Calculated properties

hybrid DFT (HSE06) gives GaNNbTa₂ (Cmc2₁) an E_f of -0.76 eV/atom.

DFT (PBEsol) gives a Fe-on-Ru substitution in Co₃Cu₂RuTi₆ (P4mm) (1 in 4) (remark: doubtful: two programs disagree under PBEsol) a net μ_spin per cell of 1.025 μ_B.

hybrid DFT (HSE06) predicts that Na2CdSnS4 (I-4) has a theoretical widest DOS gap near the Fermi level E_F of 3.067 eV and a theoretical HOMO-LUMO gap of 3.067 eV.

TM gives a (112̄0)-oriented surface of PdS₂V (P6̄m2) (9.2 Å film) a DOS within ~0.2 eV of E_F of 0.595 states/eV per atom.

hybrid DFT (HSE06) predicts that LaO₆Sc₃ (R3) has a theoretical widest DOS gap near the Fermi level E_F of 6.069 eV and a theoretical HOMO-LUMO gap of 6.069 eV.

DFT (LDA) predicts that Ir4Pb3Ge (Pmm2) has a DOS within ~0.4 eV of E_F of 0.438 states/eV per atom.

MACE-MPA-0 (machine-learned potential) predicts that a neutral Ir monovacancy (site 2 of 3) in Al₄GaIr₅ (P4/mmm) (40-atom cell, from the pure elements) has a formation energy of 1.60 eV.

hybrid DFT (HSE06) gives Hg₇Mg₂S₆Se₄Zn (C2) an E_f of -0.54 eV/atom.

DFT (r2SCAN) gives In substituting for As in CdAs2 (I4122) (1 in 16) (remark: doubtful) a net μ_spin per cell of 0.000 μ_B and a max. atomic spin moment m_s of 0.000 μ_B.

DFT (r2SCAN) gives a Mn-on-Te substitution in O₂Te (P2₁2₁2₁) (1 in 8) (remark: doubtful) a theoretical widest DOS gap near the Fermi level E_F of 1.608 eV and a theoretical HOMO-LUMO gap of 1.608 eV. When undoped O2Te (α, P41212) is measured, the optical gap is 3.75 eV.

hybrid DFT (HSE06) gives a Zn-on-Pd substitution (site 3 of 3) in GePd₅PtSi₂ (Amm2) (1 in 20) a DOS within ~0.4 eV of E_F of 0.136 states/eV per atom.

PBEsol+DMFT gives a neutral Mn-on-Fe antisite defect in FeMnO₆Sr₂ (P4/mmm) (40-atom cell) a largest screened d-shell local moment in the paramagnetic phase of 3.632 μ_B and a max. instantaneous d moment of 3.810 μ_B.

r2SCAN+rVV10 gives a Mo-on-Sn substitution in Cu₃Sn (P6₃/mmc) (1 in 6) a DOS within ~0.4 eV of E_F of 0.371 states/eV per atom.

MACE-MPA-0 (machine-learned potential) gives TiSi3C4 (P3m1) a K_0 of 201 GPa.

DFT (r2SCAN) gives As₃Cd₂Cs₄Mg₂Sb (Fmm2) an isotropic aggregate V_S of 1.696 km/s and a Debye temperature from elastic constants of 174.4 K.

PET-OMat-S (machine-learned potential) gives Se₃Sr (P4̄2₁m) a volume of 26.7 Å^3/atom.

r2SCAN+SOC predicts that a neutral Mg monovacancy in MgRh₂Si (Cmcm) (24-atom cell) has a DOS within ~0.4 eV of E_F of 0.532 states/eV per atom.

r2SCAN+rVV10 gives an As-on-Te substitution in Li₂O₆PdTe (R3) (1 in 4) a net μ_spin per cell of 1 μ_B and a max. atomic spin moment m_s of 0.093 μ_B.

DFT (PBEsol) predicts that a Fe-on-Cu substitution (site 3 of 3) in Cu₂IrMg₃ (P3̄m1) (1 in 12) (remark: doubtful) has a DOS within ~0.4 eV of E_F of 0.406 states/eV per atom.

rev-vdW-DF2 gives an isolated sheet of At₂Cd (P3̄m1) (3 layers) an ionization energy of 5.89 eV.

DFT (r2SCAN) gives a (1 0 0)-oriented surface of Pd₃Se₂ (Cmcm) (3.6 Å film) a WF of 4.99 eV.

HISS gives WAlO4 (C2/m) a theoretical widest DOS gap near the Fermi level E_F of 2.913 eV and a theoretical HOMO-LUMO gap of 2.913 eV.

PBEsol+D3(BJ) predicts that a Pb-on-Cu substitution in chalcopyrite CuInSe₂ (1 in 8) has a theoretical HOMO-LUMO gap of 0.000 eV.

MACE-MPA-0 (machine-learned potential) gives CoHf₃NbSb₂Ti₂ (Amm2) an E_f of -0.39 eV/atom.

DFT (r2SCAN) predicts that AgPd₂Zn₆ (P6̄2m) has an E_f of -0.23 eV/atom.

HSE12 predicts that CaO₄Sr₃ (Pm3̄m) has an average electron effective mass of 0.51 m0.

DFT (r2SCAN) gives a (112̄0)-oriented surface of AlCaCuZn (R3m) (4.2 Å film) a mean nearest-neighbour distance of 2.578 Å, a vertical distance between the film's topmost and bottommost nuclei of 2.234 Å and a minimum interatomic distance of 2.437 Å.

rSCAN predicts that a La-on-Ba substitution in Ba₂CaS₃ (P3̄m1) (25% La) (remark: doubtful) has a net μ_spin per cell of 0.225 μ_B and a max. atomic spin moment m_s of 0.048 μ_B.

hybrid DFT (HSE06) gives a neutral Fe vacancy in FeAl2 (Fddd) (48-atom cell) a theoretical HOMO-LUMO gap of 0.135 eV.

SevenNet-0 (machine-learned potential) gives CaO₆TeZn₂ (R3) a Hill shear modulus of 46.43 GPa, a Hill Young's modulus E_H of 124.0 GPa, a C11 of 208.6 GPa, a C12 of 113.0 GPa, a C13 of 79.76 GPa and a C33 of 177.1 GPa.

PET-OMat-S (machine-learned potential) gives AuBi (P6₃/mmc) an E_f of -0.04 eV/atom.

HISS+SOC predicts that an isolated sheet of ScSe₂ (P1̄) (2 layers) has a conduction band minimum below the vacuum level of 4.33 eV.